compound; symmetry; system; theory; remark; result
Mg4InPSe4; Pmc21; -; r2SCAN+rVV10; -; "theoretical density 3.57 g/cm3; energy relative to competing phases 27 meV atom⁻¹; E_coh 3.65 eV per atom"
hexagonal ZrTa2N2; No. 194; -; DFT (PBEsol); -; "theoretical density 12.69 g/cm3; energy relative to competing phases 79 meV atom⁻¹; D(E_F) 0.23 per eV per atom"
orthorhombic Sr2TiO3; No. 71; -; DFT (r2SCAN); -; "theoretical density 4.91 g/cm3; energy relative to competing phases 23 meV atom⁻¹; E_coh 5.73 eV per atom; D(E_F) 0.13 per eV per atom"
Sm4EuNi3C; P21/m; -; DFT (r2SCAN); "4f moments left out; the magnetic order is undecided"; "maximum magnetic moment on an individual atom 6.72 μB; magnetization 0.00 T; magnitude of the spin polarisation of the Fermi-level density of states 0.00 %; E(lowest non-FM order) − E(FM) -2 meV per magnetic atom"
monoclinic V2OS3; No. 11; -; r2SCAN+rVV10; -; cell volume per atom 16.8 Å^3/atom
tetragonal Mn2NiCu; No. 139; (100)-oriented surface; DFT (r2SCAN); -; surface energy 1.90 J m-2
Tl2SnCl6; Fm-3m; -; DFT (r2SCAN); -; E_form -1.25 eV per atom
Cs2CeF6; Cmcm; -; r2SCAN+rVV10; -; "theoretical density 5.08 g/cm3; energy relative to competing phases -36 meV atom⁻¹; E_coh 4.93 eV per atom"
TmFePd6; P4/mmm; (112) surface; DFT (r2SCAN); -; work function Φ 4.47 eV
tetragonal Ba3Mn2As2Te2; No. 139; -; hybrid DFT (HSE06); -; calculated electronic band gap 1.53 eV
orthorhombic VCoB; No. 62; -; DFT (r2SCAN); -; E_form -0.51 eV per atom
HfVF6; Fm-3m; -; the RPA on formation and cohesion (on r2SCAN's orbitals); -; RPA formation energy -3.51 eV per atom